Be4Si11H21 (No. 2); r²SCAN; mean atomic volume: 16.4 Å³/atom
Ti2CuAl5 (No. 123); PBEsol; mean atomic volume: 14.8 Å³/atom
Zr5Bi3S (P63/mcm); r²SCAN; mean atomic volume: 22.1 Å³/atom
TaCoSi (No. 216); r²SCAN; mean atomic volume: 14.6 Å³/atom